Calculated properties

Within r2SCAN+rVV10 on rev-vdW-DF2 geometries, an ordered monolayer of the carboxylic acid C12H25NO2 (R-COOH → RCOO* + ½ H2, R = 11-aminoundecyl) on clean Mo(110) single-crystal surface (remark: not checked against measurements; a small difference, which magnifies errors; at one density or more, a carboxylate has bent over, and binds through its carbon too) is found to have a differential reaction energy per molecule from 3.58 to 4.09 molecules/nm² (negative = favorable) of -2.7 eV and a differential reaction energy per molecule from 4.09 to 4.77 molecules/nm² (negative = favorable) of -3.7 eV. Within RPBE, a regular Si-O bond near the interface of monoclinic HfO2(001) on amorphous SiO2 (0.6 Å into the amorphous SiO2 from interface 1, total charge 0, reaction: Si-O + HF → Si-F + H-O) (remark: one path at one site in one model; the bonds that change differ from those named; an end point may not be fully relaxed; the path dips below its end; not checked against measurements) is found to have a reverse barrier of 1.08 eV and a reaction energy, ΔE of 0.73 eV. A C atom (bonded to 3 H and C) of intact adsorbed Pt(MeCp)Me3 on clean monoclinic HfO2(-111) surface (0.76 nm⁻² coverage) was studied in r2SCAN on r2SCAN+rVV10 geometries, where its atoms-in-molecules (AIM) charge on C in the ground state equals 0.04 e, its final-state Bader charge of C, including the core-hole charge equals -1.14 e and its adsorbate Bader electron gain in the core-hole state (overstates charge transfer) equals 0.08. Within DFT-LDA, a parallel bilayer van der Waals heterostructure of MgBr2 on SnSe2 undergoing interlayer sliding from AbC AbC to AbC BcA (anion positions in capital letters, lowest plane first, strained to remove the lattice mismatch) (remark: not checked against measurements) is found to have a τ_max for interlayer sliding out of AbC AbC stacking of 263 MPa. OH⁻-induced splitting of AlF2(H2O)-NHAl(OH)2(H2O) (AlN model cluster) at its Al–N bond under aqueous conditions (microsolvated by 3 additional H2O, c(etchant) = 1 mol/L, bond hydrolysis) was studied in LC-ωPBE-D3(BJ)/SMD//B3LYP-D4 (remark: this method missed its lab check; includes the metal's uptake of water; the metal may hold too few waters; forms with a further bridge, which can be much lower, were left out), where its G_rel of the reactant complex (RC) at 25 °C, with the infinitely separated reactants set to zero equals -46.5 kJ mol⁻¹, its ΔG‡ (Al–N cleavage, 25 °C, vs. separated reactants) equals -4.8 kJ mol⁻¹ and its relative free energy of the product complex (PC) at 25 °C, with the sum of the isolated reactants set to zero equals -85.1 kJ mol⁻¹. A surface Al atom (bonded to 3 N, and to Cl of the adsorbate; level with the adsorbate-free surface's top heavy atom) beside reacted SiHCl3 (split into Cl2HSi (on Al and N) and Cl (on Al)) on clean AlN(10-10) (1.08 nm⁻² coverage) was studied in HSE06 ΔSCF on r2SCAN+rVV10 geometries (remark: its lab check passed, but had no case like this; other products may be lower), where its ΔBE(Al 2p3/2) vs. the substrate peak equals 1.26 eV. Within HSE06 hybrid DFT, C on O's site near the interface of amorphous SiO2 on amorphous InGaZnO4 (2.5 Å into the amorphous InGaZnO4 from interface 2) (remark: one site in one model; one charge is only metastable; includes a wider rearrangement of the stack; its depth differs with its charge; this method missed its lab check) is found to have a (+2/+1) charge transition level above the a-InGaZnO4 VBM of 3.78 eV. zinc-blende-type ZnS alloyed with Ca at a cation fraction of 25% (fully relaxed, single Zn36Ca12S48 SQS) was studied in r2SCAN+rVV10, where its effective coordination number (ECN) of Zn equals 4.0, its mean bond distance of Zn to its bonded neighbours equals 2.345 Å, its effective coordination number (ECN) of Ca equals 4.1, its mean bond distance of Ca to its bonded neighbours equals 2.684 Å, its effective coordination number (ECN) of S equals 3.6 and its mean bond distance of S to its bonded neighbours equals 2.384 Å. Within HSE06 ΔSCF on r2SCAN+rVV10 geometries, an F atom (bonded to Mo; one of 6 alike) of intact adsorbed MoF6 on bare GaAs(110) (coverage 0.74 per nm²) (remark: not checked against measurements; less sure, as electrons probably drifted into a level that the hole pulls down) is found to have a chemical shift ΔE_b of the fluorine 1s binding energy relative to fluorine bonded to molybdenum in MoF6 vapour of -3.57 eV. Within G0W0@ωB97X-D3(BJ)//ωB97X-D3(BJ), gaseous Co(EtCp)F (name: (ethylcyclopentadienyl)fluorocobalt) (remark: not checked against measurements) is found to have a BE of occupied level 1 (levels counted from the highest, degeneracies grouped) of 8.5 eV, a BE of occupied level 2 (levels counted from the highest, degeneracies grouped) of 8.7 eV, a BE of occupied level 3 (levels counted from the highest, degeneracies grouped) of 9.2 eV, a BE of occupied level 4 (levels counted from the highest, degeneracies grouped) of 9.3 eV, a BE of occupied level 5 (levels counted from the highest, degeneracies grouped) of 9.6 eV and a BE of occupied level 6 (levels counted from the highest, degeneracies grouped) of 10.4 eV. A C atom (bonded to H and 2 C; one of 5 alike) of intact adsorbed aniline on clean Cu2O(111) (0.81 nm⁻² coverage) was studied in r2SCAN ΔSCF on r2SCAN+rVV10 geometries (remark: not checked against measurements; another termination may be more stable; the surface is metastable, as it has a lower form; includes a rearrangement of the slab), where its initial-state part of the C 1s shift (relative to C bonded to H and 2 C in gaseous aniline, a mean over 5 such atoms) equals 1.53 eV. A C atom (bonded to 3 H and N; one of 2 alike) of intact adsorbed HNMe2 on clean monoclinic ZrO2(-111) surface (0.75 nm⁻² coverage) was studied in r2SCAN on r2SCAN+rVV10 geometries, where its atoms-in-molecules (AIM) charge on C in the ground state equals 0.35 e, its final-state Bader charge of C, including the core-hole charge equals -0.78 e, its adsorbate Bader electron gain in the core-hole state (overstates charge transfer) equals 0.11 and its max–min spread in initial-state C 1s chemical shifts among like atoms equals 0.19 eV. In-O bond breaking by H2O2(aq), without O-O scission, in In2O3 modeled as an InCl2(H2O)-OIn(OH)2(H2O) cluster (microsolvated by 3 additional H2O, etchant at 1 M, associative route (new group binds the metal first), not the lowest identified) was studied in r2SCAN-D4/SMD//B3LYP-D4 (remark: this method missed its lab check; the metal has fewer neighbors than in many solids, so may react far more easily than its film; the metal may hold too few waters; ωB97M-V's barriers on metals are below measured ones; forms with a further bridge, which can be much lower, were left out), where its Gibbs free energy barrier at 25 °C (largest rise from the reactants or any preceding minimum) equals 34.8 kJ mol⁻¹. Within DFT (PBEsol), the [1-10]-oriented step edge on the (110) face of cubic Cu [Fm-3m, cubic] (single-layer height, without reconstruction) (remark: not checked against measurements; not converged with the slab's thickness or the k-mesh; not resolved from the numerical error) is found to have a step interaction parameter A (E_int/L = A/w² for step length L and terrace width w) of 76 meV Å. Within LAK with a full core hole on r2SCAN geometries, an O atom (neighbours Zn at 2.06 Å (which has 4 O), In at 2.13 Å (5 O), In at 2.13 Å (5 O), In at 2.19 Å (6 O)) in a-In–Ga–Zn–O with cation ratio In:Ga:Zn = 2:2:1 (quenched sample no. 5, free of defects, convolved with a 1 eV broadening function, energies calibrated on the observed peak of ZnO) (remark: such values missed their lab check; a learned potential made the glass) is found to have a photon energy at which the O K-edge absorption cross section first reaches 0.25 Mb of 531.72 eV, an O K-edge XAS centroid (528–548 eV) of 538.20 eV, a photon energy of the 1st of 2 absorption maxima at the oxygen K edge of 533.2 eV and an energy position of oxygen K-edge XANES peak 2 of 2 of 536.3 eV. Within LAK on r2SCAN geometries, tantalum-doped c-SrTiO3 (Pm-3m) (Ta on 6.25% of Ti sites, 1.0×10²¹ Ta atoms per cm³) (periodic dopants in charge state q = 0, undoped lattice parameters from r2SCAN, w/o SOC) (remark: not checked against measurements; forms that distort the whole host were lower) is found to have a ΔE_VBM (doped minus undoped, host cores aligned) of -0.075 eV, a Bloch character retained by the valence band edge of 99 %, a Ta share of the VB edge of 0.0 %, a shift of the conduction band minimum on doping, referenced to the host atomic cores of 0.055 eV, a Bloch character retained by the conduction band edge of 99 % and a Ta character of the CBM of 3.1 %. a free-standing (100) film of 6 cation layers cut from polar orthorhombic (Pca21) Hf0.5Zr0.5O2 (polar axis c, Hf and Zr in alternate planes, with 2 NH3 taken up on each face per 26 Å² cell) was studied in HSE06 on r2SCAN+rVV10 geometries (remark: not checked against measurements; the lowest empty level may be a vacuum state; sensitive to the arrangement of H; the k-mesh can miss a band edge), where its electron affinity (negative polarization face) equals 0.90 eV and its theoretical E_g (counting any surface states) equals 4.25 eV. Within HSE06+D3(BJ), an O dangling bond (backed by two Al) near the interface of amorphous Al2O3 on monolayer MoS2 (1.3 Å into the amorphous Al2O3 from interface 1) (remark: one site in one model; the defect moves or rebonds away from this site; includes a wider rearrangement of the stack; its depth differs with its charge; this method missed its lab check) is found to have an E_t − E_V (+1/-1, ML MoS2) of 0.69 eV. A Hf atom (bonded to 3 N and C, and to 3 N of the surface) of intact adsorbed HfCp(NMe2)3 on bare (0001) β-Si3N4 (0.67 nm⁻² coverage) was studied in r2SCAN ΔSCF on r2SCAN+rVV10 geometries (remark: not checked against measurements; the surface is metastable, as it has a lower form; partly dissociated, with a bond stretched by over 18%; at best metastable, as a reacted form is lower; less sure, as electrons probably drifted into a level that the hole pulls down; less sure for a transition metal in a compound), where its Hf 4f7/2 CLS (reference: Hf coordinated to 3 N and 5 C in a free CpHf(NMe2)3 molecule) equals 1.78 eV and its final-state (screening) part of the Hf 4f7/2 shift (relative to Hf bonded to 3 N and 5 C in gaseous HfCp(NMe2)3) equals -1.22 eV. the O interstitial near the interfaces of a ZrO2/SiO2/Si(001) gate stack (2.4 Å into the amorphous SiO2 from interface 3, the second interface of SiO2 with ZrO2, bonded to 2 Si at charge 0, bonded to 2 Si at charge -2) was studied in HSE06 hybrid DFT (remark: one site in one model; one charge is only metastable; the defect moves or rebonds away from this site; not converged with the cell's size; this method missed its lab check), where its (0/-2) charge transition level above the Si VBM equals -0.77 eV, its CTL (0/-2) depth below the Si CBM equals 1.90 eV, its (0/-2) charge transition level above the a-ZrO2 VBM equals 2.53 eV, its conduction band minimum of amorphous ZrO2 minus the (0/-2) charge transition level equals 2.54 eV, its (0/-2) charge transition level above the a-SiO2 VBM equals 3.04 eV and its conduction band minimum of amorphous SiO2 minus the (0/-2) charge transition level equals 4.43 eV. Within HSE06 hybrid DFT, an O vacancy in amorphous In-W-Zn oxide (In:W:Zn = 3:1:2) (mean over sites) (remark: a learned potential made the glass; probably too shallow; leaves out levels buried in the valence band, so may be too shallow; some of its traps are shallow in r2SCAN, and may ionise in a larger cell) is found to have an occupied KS defect level relative to the CBM, charge state 0 of -1.69 eV. Within PBE0-D3(BJ)//ωB97X-D3(BJ), the gas-phase ligand exchange CoCl2 + SiH3N(CH3)2 → Co(N(CH3)2)Cl + SiH3Cl (remark: not checked against measurements) is found to have a molar reaction enthalpy Δ_rH at T = 298 K of 32.5 kJ mol⁻¹. A complex of Y incorporated on the Al sublattice and Mg incorporated on the Al sublattice in alpha-Al2O3 (charge +2, spin 3/2, about C1 symmetry, nucleus: Mg with 5 O at 1.89 to 2.41 Å, part of the defect, 2.52 Å from the atom with the most spin) was studied in HSE06 hybrid DFT, where its C_Q(²⁵Mg) equals 16.5 MHz, its η_Q equals 0.36, its N↑ − N↓ in the atom's Voronoi cell equals -0.001 electrons, its net s-electron spin within the atom's projector augmented-wave sphere equals -0.002 electrons and its l = 1 component of the spin population in the atom's PAW sphere equals -0.002 electrons. Within RPBE//rev-vdW-DF2, Hf(NH3)I3(a) → Hf(NH3)I2(a) + I(a) on HfN(100)-Hf/N (remark: this method puts whole depositions too far uphill) is found to have a reaction energy relative to isolated adsorbed species, without coadsorbate interactions of -0.19 eV.